Calculated properties

At the LAK on r²SCAN geometries level, an O atom (bonded to 3 Ga at 1.81 to 1.95 Å) in indium gallium oxide (amorphous, 1 In per 5 Ga) (quenched sample no. 2, free of defects) (remark: such values missed their lab check; a learned potential made the glass) shows a NQCC C_Q for ¹⁷O of 5.82 MHz. At the r2SCAN meta-GGA level, an O atom (bonded to 3 In at 2.07 to 2.16 Å) in In₂O₃ with an amorphous structure (quenched sample no. 2, free of defects) (remark: such values missed their lab check; a learned potential made the glass) shows a NQCC C_Q for ¹⁷O of 3.86 MHz and an EFG asymmetry parameter η of 0.60. According to LAK on r²SCAN geometries, an O atom (bonded to 2 Ga and 1 Zn; 3.21 Å from the defect) at interstitial H (charge -1; as H on metal; nearest metals Zn at 1.6 Å, Zn at 1.8 Å, In at 2.7 Å, Zn at 3.2 Å and Zn at 3.6 Å) in amorphous InGaZnO4 (cooled at 270 K/ps) (remark: such values missed their lab check; a learned potential made the glass; the structure isn't a minimum in HSE06; usually not the lowest form at this charge) has a NQCC C_Q for ¹⁷O of 4.25 MHz. At the LAK on r²SCAN geometries level, an O atom (bonded to 4 In; to 4 In and 1 Ga without the defect; 2.98 Å from the defect) at interstitial H (charge -1; as a hydroxyl; nearest metals Zn at 2.6 Å, In at 2.7 Å, In at 2.8 Å, In at 3.0 Å and Ga at 3.2 Å) in amorphous multicomponent oxide with In, Ga and Zn cations in a mole ratio of 2:2:1 (remark: such values missed their lab check; a learned potential made the glass; metals trap two of the electrons, and in HSE06 such forms are almost never as stable as charge +1; includes a lasting rearrangement of the glass) shows a NQCC C_Q for ¹⁷O of 4.64 MHz. At the LAK on r²SCAN geometries level, an O atom (bonded to 2 In and 1 Zn at 1.90 to 2.16 Å) in amorphous multicomponent oxide with In, Ga and Zn cations in a mole ratio of 5:1:6 (quenched sample no. 2, free of defects) (remark: such values missed their lab check; a learned potential made the glass) shows a NQCC C_Q for ¹⁷O of 2.95 MHz. At the HSE06 on r²SCAN geometries level, an O atom (neighbours Ga at 1.91 Å (which has 5 O), Ga at 1.92 Å (5 O), In at 2.13 Å (5 O); H at 2.28 Å; 2.28 Å from the defect) at interstitial H (charge -1; as H on metal; nearest metals In at 1.7 Å, Ga at 2.3 Å, In at 3.0 Å, Ga at 3.2 Å and Ga at 3.2 Å) in indium gallium oxide (amorphous, 3 In per 1 Ga) (remark: such values missed their lab check; a learned potential made the glass; the structure isn't a minimum in HSE06; usually not the lowest form at this charge; includes a lasting rearrangement of the glass) shows a NQCC C_Q for ¹⁷O of 6.54 MHz and an EFG asymmetry parameter η of 0.28. At the HSE06 on r²SCAN geometries level, an O atom (bonded to 2 In and 1 Ga; 2.40 Å from the defect) at an O vacancy holding one H (charge -1; as H on metal; the missing O was bonded to 1 In, 2 Ga and 1 Zn; nearest metals Ga at 1.8 Å, In at 2.0 Å, In at 2.2 Å, Zn at 2.5 Å and In at 3.2 Å) in amorphous multicomponent oxide with In, Ga and Zn cations in a mole ratio of 1:2:1 (remark: such values missed their lab check; a learned potential made the glass; the structure isn't a minimum in HSE06; metals trap two of the electrons, and in HSE06 such forms are almost never as stable as charge +1) shows a NQCC C_Q for ¹⁷O of 3.94 MHz. According to HSE06 on r²SCAN geometries, an O atom (bonded to 1 In, 1 Ga and 1 Zn; to 1 In and 2 Zn without the defect; 2.78 Å from the defect) at an O vacancy holding one H (charge +1; as H on metal; the missing O was bonded to 1 In, 2 Ga and 1 Zn; nearest metals Ga at 1.8 Å, Zn at 1.9 Å, In at 2.6 Å, Ga at 2.9 Å and Ga at 3.3 Å) in amorphous multicomponent oxide with In, Ga and Zn cations in a mole ratio of 1:3:6 (remark: such values missed their lab check; a learned potential made the glass; includes a lasting rearrangement of the glass) has a NQCC C_Q for ¹⁷O of 5.61 MHz. At the LAK on r²SCAN geometries level, an O atom (bonded to 1 Ga and 3 Zn; 3.02 Å from the defect) at an O vacancy (charge +2; the missing O was bonded to 1 In, 1 Ga and 1 Zn; nearest metals Ga at 1.9 Å, In at 2.1 Å, Zn at 2.3 Å, Zn at 3.2 Å and Zn at 3.3 Å) in amorphous multicomponent oxide with In, Ga and Zn cations in a mole ratio of 1:1:4 (remark: such values missed their lab check; a learned potential made the glass; includes a lasting rearrangement of the glass) shows a NQCC C_Q for ¹⁷O of 1.96 MHz. At the LAK on r²SCAN geometries level, an O atom (neighbours Ga at 1.80 Å (which has 4 O), Ga at 1.89 Å (5 O), Ga at 1.94 Å (3 O); 3.1 Å from the defect) at an O vacancy holding one H (charge -1; as H on metal; the missing O was bonded to 2 Ga and 2 Zn; nearest metals Ga at 1.5 Å, Ga at 1.6 Å, Zn at 1.9 Å, Zn at 2.4 Å and Zn at 2.9 Å) in gallium zinc oxide (amorphous, 1 Ga per 1 Zn) (remark: such values missed their lab check; a learned potential made the glass; metals trap two of the electrons, and in HSE06 such forms are almost never as stable as charge +1) shows a NQCC C_Q for ¹⁷O of 4.81 MHz and an EFG asymmetry parameter η of 0.46. At the LAK on r²SCAN geometries level, an O atom (bonded to 3 Ga; 2.55 Å from the defect) at interstitial H (charge +1; as a hydroxyl; nearest metals Ga at 2.4 Å, Ga at 2.6 Å, Ga at 2.6 Å, Ga at 3.1 Å and Ga at 3.4 Å) in Ga₂O₃ with an amorphous structure (remark: such values missed their lab check; a learned potential made the glass; includes a lasting rearrangement of the glass) shows a NQCC C_Q for ¹⁷O of 4.71 MHz. According to HSE06 on r²SCAN geometries, an O atom (bonded to 1 In, 1 Ga and 1 Zn; 3.76 Å from the defect) at an O vacancy holding one H (charge +1; as H on metal; the missing O was bonded to 2 In, 1 Ga and 1 Zn; nearest metals In at 2.1 Å, In at 2.2 Å, Ga at 2.2 Å, Zn at 2.6 Å and Zn at 3.6 Å) in amorphous multicomponent oxide with In, Ga and Zn cations in a mole ratio of 1:3:2 (remark: such values missed their lab check; a learned potential made the glass) has a NQCC C_Q for ¹⁷O of 5.54 MHz.